DFT results

Mg4AuGa (I422) by PET-OMat-S (machine-learned potential) → volume 20.5 Å³ per atom
V3Mo2 (Fmmm) by r²SCAN-L → volume 14.2 Å³ per atom
Au4Sr3BaSb4 (C2/m) by HSE06 → volume 29.0 Å³ per atom
1T-ZrTe2, +4.5% uniaxial deformation along [1-100] by rVV10 → volume 32.1 Å³ per atom
ZnTaHf (Fmmm) by PBEsol → volume 17.3 Å³ per atom
chalcopyrite ZnSiP2, -2% uniaxial deformation along [110] by HSE06 → volume 18.8 Å³ per atom
Cd4PdSr (P-6m2) by r²SCAN+SOC → volume 23.4 Å³ per atom
Hg2Mg2SSe3 (P3m1) by HISS+SOC → volume 26.5 Å³ per atom
Mg2B (P-3m1) by PBEsol → volume 15.7 Å³ per atom
ScGe2TaO6 (Amm2) by LDA → volume 12.8 Å³ per atom
Au3Na2CsBr6 (C2/m) by r2SCAN → volume 38.6 Å³ per atom
Pt4Pd4Zr (Cm) by PBEsol → volume 15.2 Å³ per atom
AgNi2Ga (P4/mmm) by HSE06 → volume 12.9 Å³ per atom
Al6Zr2Y (P6/mmm) by HISS → volume 18.6 Å³ per atom
GaAlN2 (P-4m2), at 10 GPa by r2SCAN → volume 10.4 Å³ per atom
Al2Cu2Ag (Cm) by HSE06 → volume 14.2 Å³ per atom